Computed values

We ran r²SCAN on cubic SrTiO3 (Pm-3m) with Zr on 3.7% of the Ti sites (6.2×10²⁰ cm⁻³) (periodic array of neutral dopants, at the undoped r2SCAN lattice, no spin-orbit coupling) (remark: not checked against measurements; forms that distort the whole host were lower) and found that its conduction band velocity normalized to the undoped band's at the level one electron per dopant would reach (corrected for the dopant array's band folding) is 1.01, its unfolded conduction-band spectral weight at the Fermi level expected for one electron per dopant is 83 %, its relative Zr weight in conduction-band states at the one-electron-per-dopant filling level is 0.3 % and its host CB weight on the substitution site before doping (at EF for one electron per dopant) is 3.6 %. We ran LAK on r2SCAN geometries on Si-doped InAlP2 (P-4m2, 6.25% of In sites substituted, 6.8×10²⁰ cm⁻³) (neutral dopants arranged periodically in an ordered alloy, fixed undoped r2SCAN cell, without spin-orbit interaction) (remark: not checked against measurements) and found that its Fermi-surface band velocity as a fraction of the undoped band's, corrected for folding by the dopant superlattice is 0.95, its fraction of spectral weight remaining in the unfolded band at the Fermi surface (FS) is 79 %, its site-projected band weight on Si (Fermi surface) is 8.9 % and its replaced-atom character of the undoped band at the Fermi surface is 2.6 %. When CdTe (F-43m) with Al on 6.25% of the Cd sites (9.0×10²⁰ cm⁻³) (periodic array of neutral dopants, at the undoped r2SCAN+rVV10 lattice, no spin-orbit coupling) is calculated with LAK on r2SCAN geometries (remark: not checked against measurements), the Fermi-surface band velocity as a fraction of the undoped band's, corrected for folding by the dopant superlattice is 0.98, the fraction of spectral weight remaining in the unfolded band at the Fermi surface (FS) is 88 %, the site-projected band weight on Al (Fermi surface) is 7.2 % and the replaced-atom character of the undoped band at the Fermi surface is 3.4 %. When Ta-substituted R3m InGaZnO4 (Ga-site fraction 4%, dopant density 4.9×10²⁰ cm⁻³) (crystalline, Ga and Zn in distinct layers, ordered neutral dopants, lattice constants fixed at pristine r2SCAN values, SOC neglected) is calculated with TASK on r2SCAN geometries (remark: not checked against measurements), the Fermi-surface band velocity as a fraction of the undoped band's, corrected for folding by the dopant superlattice is 1, the fraction of spectral weight remaining in the unfolded band at the Fermi surface (FS) is 98 %, the site-projected band weight on Ta (Fermi surface) is 0.6 % and the replaced-atom character of the undoped band at the Fermi surface is 0.7 %. When InSb (F-43m) with Mg replacing 1.56% of the In atoms (2.3×10²⁰ cm⁻³) (ordered neutral dopants, r2SCAN+rVV10 lattice parameters of the pristine host, spin-orbit coupling neglected) is calculated with TASK on r2SCAN geometries (remark: not checked against measurements), the Fermi-surface band velocity as a fraction of the undoped band's, corrected for folding by the dopant superlattice is 0.98, the fraction of spectral weight remaining in the unfolded band at the Fermi surface (FS) is 99 %, the site-projected band weight on Mg (Fermi surface) is 0.1 % and the replaced-atom character of the undoped band at the Fermi surface is 0.3 %. We ran r²SCAN on AlSb (F-43m) with Mg replacing 1.56% of the Al atoms (2.7×10²⁰ cm⁻³) (ordered neutral dopants, r2SCAN+rVV10 lattice parameters of the pristine host, spin-orbit coupling neglected) (remark: not checked against measurements) and found that its Fermi-surface band velocity as a fraction of the undoped band's, corrected for folding by the dopant superlattice is 0.95, its fraction of spectral weight remaining in the unfolded band at the Fermi surface (FS) is 92 %, its site-projected band weight on Mg (Fermi surface) is 0.4 % and its replaced-atom character of the undoped band at the Fermi surface is 0.2 %. When Zn2SnO4 (P4122) with Cl on 1.56% of the O sites (7.7×10²⁰ cm⁻³) (periodic array of neutral dopants, site beside 3 Zn and 1 Sn, at the undoped r2SCAN lattice, no spin-orbit coupling) is calculated with r²SCAN (remark: not checked against measurements), the Fermi-surface band velocity as a fraction of the undoped band's, corrected for folding by the dopant superlattice is 0.99, the fraction of spectral weight remaining in the unfolded band at the Fermi surface (FS) is 98 %, the site-projected band weight on Cl (Fermi surface) is 1.0 % and the replaced-atom character of the undoped band at the Fermi surface is 0.8 %. When c-SrTiO3:Ta (Pm-3m) with Ta_Ti on 12.5% of Ti sites, 2.1×10²¹ cm⁻³ (non-SOC calculation, ordered array of neutral impurities, host at its undoped r2SCAN lattice constants) is calculated with HSE06 on r2SCAN geometries (remark: not checked against measurements; forms that distort the whole host were lower), the Fermi-surface band velocity as a fraction of the undoped band's, corrected for folding by the dopant superlattice is 1.07, the fraction of spectral weight remaining in the unfolded band at the Fermi surface (FS) is 98 %, the site-projected band weight on Ta (Fermi surface) is 7.1 % and the replaced-atom character of the undoped band at the Fermi surface is 12 %.